Computed values

According to SevenNet-0 (machine-learned potential), TiO2 (C222_1) has a formation energy from the elements of -3.04 eV/atom. When TiO2 (phase not stated) is measured, the formation enthalpy is -939.7 kJ/mol (298.15 K). According to PBE, InGaO3 (Pm-3m) has a formation energy from the elements of -1.08 eV/atom. At the PBE+D3(BJ) level, WReS4 (P-3m1) shows a formation energy from the elements of -0.66 eV/atom. According to PBE, Sr2ZrSnO6 (I4/m) (remark: doubtful: it includes the strain energy of another functional's geometry) has a formation energy from the elements of -2.79 eV/atom. According to LDA, B4N3Sb (Pmm2) (remark: doubtful: it includes the strain energy of another functional's geometry) has a formation energy from the elements of 0.02 eV/atom. At the r2SCAN level, SnCdO2 (Cm) (remark: doubtful: it includes the strain energy of another functional's geometry) shows a formation energy from the elements of -1.15 eV/atom. At the r2SCAN level, HfPtSi2 (Pmn21) shows a formation energy from the elements of -0.63 eV/atom. According to PBE, HfWN2 (P-6m2) has a formation energy from the elements of -0.89 eV/atom. According to PET-OMat-S (machine-learned potential), Ti3NbN4 (R-3m) has a formation energy from the elements of -1.57 eV/atom. According to LAK, Sn9Si7 (Cm) (remark: doubtful: it includes the strain energy of another functional's geometry) has a formation energy from the elements of 0.20 eV/atom. At the r2SCAN level, SnSi3O8 (Cmmm) (remark: doubtful: it includes the strain energy of another functional's geometry) shows a formation energy from the elements of -2.55 eV/atom. At the optB88-vdW level, Mo2S3Se (P-3m1) (remark: doubtful: it includes the strain energy of another functional's geometry) shows a formation energy from the elements of -0.98 eV/atom.